r2SCAN-D4//ωB97X-D3(BJ) run on electron-attachment-induced CO loss from gas-phase ScCl3(CO) giving ScCl3⁻ (remark: not checked against measurements) finished: thermochemical threshold energy at 0 K = -1.13 eV
B2GP-PLYP-D3(BJ)//ωB97X-D3(BJ) run on electron-attachment-induced NH2 loss from gas-phase MoF5(NH2) giving MoF5⁻ (remark: not checked against measurements) finished: thermochemical threshold energy at 0 K = -0.92 eV
CCSD(T)//ωB97X-D3(BJ) run on gas-phase ion-pair formation e⁻ + GaHMe2 → GaMe2⁺ + H⁻ + e⁻ (remark: not checked against measurements) finished: thermochemical threshold energy at 0 K = 8.69 eV
ωB97M-V//ωB97X-D3(BJ) run on gas-phase ion-pair formation e⁻ + MoO2(NMe2) → MoO(NMe2)⁺ + O⁻ + e⁻ (remark: not checked against measurements; unsure, as CCSD(T) disagrees) finished: thermochemical threshold energy at 0 K = 12.15 eV
r2SCAN-D4//ωB97X-D3(BJ) run on gas-phase ion-pair dissociation e⁻ + WH2Cl3 → WHCl3⁺ + H⁻ + e⁻ (remark: not checked against measurements; a structure keeps a stray imaginary mode) finished: thermochemical threshold energy at 0 K = 9.63 eV
ωB97M-V//ωB97X-D3(BJ) run on gas-phase dissociative ionization e⁻ + Ga(MeCp) → Ga + MeCp⁺ + 2 e⁻ (remark: not checked against measurements; a ground state's spin is unsure) finished: thermochemical threshold energy at 0 K = 11.50 eV
B2GP-PLYP-D3(BJ)//ωB97X-D3(BJ) run on gas-phase dissociative electron attachment e⁻ + SiH3(NEtMe) → SiH2(NEtMe)⁻ + H (remark: not checked against measurements) finished: thermochemical threshold energy at 0 K = 2.70 eV
ωB97M-V//ωB97X-D3(BJ) run on AlH2(AsH3)⁻ formation by electron attachment to gas-phase AlH3(AsH3) with loss of a neutral hydrogen atom (remark: not checked against measurements) finished: thermochemical threshold energy at 0 K = 2.67 eV
r2SCAN-D4//ωB97X-D3(BJ) run on gas-phase dissociative electron attachment e⁻ + GeCl3(StBu) → GeCl2(StBu)⁻ + Cl (remark: not checked against measurements) finished: thermochemical threshold energy at 0 K = 0.52 eV
B2GP-PLYP-D3(BJ)//ωB97X-D3(BJ) run on the gas-phase dissociative ionization e⁻ + Mo(acac)2 → Mo(acac)⁺ + acac + 2 e⁻, acac: acetylacetonato (remark: not checked against measurements) finished: thermochemical threshold energy at 0 K = 11.00 eV
r2SCAN-D4//ωB97X-D3(BJ) run on the gas-phase dissociative electron attachment e⁻ + NiHBr → NiBr + H⁻ (remark: not checked against measurements) finished: thermochemical threshold energy at 0 K = 1.97 eV
ωB97M-V//ωB97X-D3(BJ) run on electron-impact ion-pair formation of Al⁺ and Br⁻ from gas-phase AlBr (remark: not checked against measurements) finished: thermochemical threshold energy at 0 K = 6.96 eV